First-principles data

PBEsol predicts that ordered Zr0.5Ti0.5Si2 [Amm2, orthorhombic] (+1.2% biaxial strain in the (001) plane) has a distance from Si to its farthest first-shell neighbor of 3.072 Å and a strain perpendicular to the (001) plane of -0.879 %. PBEsol gives ordered Hf0.5Ti0.5IrSi2 [Pm, monoclinic] (+2% biaxial strain in the (001) plane) a distance from Si to its farthest first-shell neighbor of 2.797 Å and a strain perpendicular to the (001) plane of -2.315 %. r2SCAN gives FeB-type titanium monosilicide (-1% uniaxial strain along [001]) a distance from Si to its farthest first-shell neighbor of 2.746 Å and an average transverse strain of 0.224 %. r2SCAN predicts that Si4CSn3 [Pm] (at 2 GPa) has a distance from Si to its farthest first-shell neighbor of 2.574 Å and a change in cell volume of -2.354 %. PBE gives ZrSiC2 [Cm] (-3% uniaxial strain along [001]) a distance from Si to its farthest first-shell neighbor of 2.020 Å and an average transverse strain of 0.578 %. PBEsol predicts that ordered Ge0.5Si0.5O2 [Cmmm, orthorhombic] (+2% uniaxial strain along [010]) has a distance from Si to its farthest first-shell neighbor of 1.809 Å and an average transverse strain of -0.154 %. r2SCAN gives Sn3Si4C5Ge2 [Cm] (at 3 GPa) a distance from Si to its farthest first-shell neighbor of 1.981 Å and a change in cell volume of -2.587 %. PBE predicts that GeSi2O6 [C2, monoclinic] (+1.5% biaxial strain in the (001) plane) has a distance from Si to its farthest first-shell neighbor of 1.637 Å and a strain perpendicular to the (001) plane of -0.590 %. PBE gives Ti2SiGe [Pmmm] (+1.5% biaxial strain in the (001) plane) a distance from Si to its farthest first-shell neighbor of 2.905 Å and a strain perpendicular to the (001) plane of -2.293 %. PBEsol gives Ge2Si [C2/m, monoclinic] (-0.5% biaxial strain in the (010) plane) a distance from Si to its farthest first-shell neighbor of 2.412 Å and a strain perpendicular to the (010) plane of 0.246 %. PBEsol predicts that ordered Li4Si0.5Ge0.5O4 [Amm2, orthorhombic] (-0.8% uniaxial strain along [010]) has a distance from Si to its farthest first-shell neighbor of 1.665 Å and an average transverse strain of 0.195 %. PBE predicts that SiGe [Pmma] (-1% biaxial strain in the (001) plane) has a distance from Si to its farthest first-shell neighbor of 2.413 Å and a strain perpendicular to the (001) plane of 0.720 %. r2SCAN gives jadeite (NaAlSi2O6) (-0.75% biaxial strain in the (001) plane) a distance from Si to its farthest first-shell neighbor of 1.641 Å and a strain perpendicular to the (001) plane of 0.381 %. PBE gives CoNi3Si8 [Cmmm] (+1% uniaxial strain along [001]) a distance from Si to its farthest first-shell neighbor of 2.715 Å and an average transverse strain of -0.299 %. PBEsol predicts that GeSi2N4 [Imma, orthorhombic] (-1.2% uniaxial strain along [100]) has a distance from Si to its farthest first-shell neighbor of 1.904 Å and an average transverse strain of 0.209 %. LDA predicts that C49 titanium disilicide has a distance from Si to its farthest first-shell neighbor of 3.087 Å. PBEsol gives Li2CdSiO4 [C2/m, monoclinic] (+2.4% biaxial strain in the (001) plane) a distance from Si to its farthest first-shell neighbor of 1.915 Å and a strain perpendicular to the (001) plane of -1.238 %. PBE predicts that ordered Sn0.5Si0.5O2 [C2221, orthorhombic] (+2.4% uniaxial strain along [100]) has a distance from Si to its farthest first-shell neighbor of 1.643 Å and an average transverse strain of -0.501 %. PBEsol gives orthorhombic platinum silicide [Pnma, orthorhombic] (+1.5% uniaxial strain along [100]) a distance from Si to its farthest first-shell neighbor of 2.873 Å and an average transverse strain of -0.466 %. PBE gives ordered WGe0.2Si1.8 [Fmm2, orthorhombic] a distance from Si to its farthest first-shell neighbor of 2.683 Å. PBEsol predicts that ordered Ge1.5Si1.5N4 [C2, monoclinic] (-1% biaxial strain in the (100) plane) has a distance from Si to its farthest first-shell neighbor of 1.758 Å and a strain perpendicular to the (100) plane of 1.161 %. PBEsol predicts that CoNiGeSi [P21, monoclinic] (+3% biaxial strain in the (010) plane) has a distance from Si to its farthest first-shell neighbor of 2.932 Å and a strain perpendicular to the (010) plane of -2.559 %. PBEsol gives ordered NiSi0.25Ge0.75 [Pm, monoclinic] (-1.5% biaxial strain in the (010) plane) a distance from Si to its farthest first-shell neighbor of 2.416 Å and a strain perpendicular to the (010) plane of 1.995 %. PBE predicts that Ti2PtNiSi4 [Pm] (+0.5% biaxial strain in the (010) plane) has a distance from Si to its farthest first-shell neighbor of 2.934 Å and a strain perpendicular to the (010) plane of -0.850 %.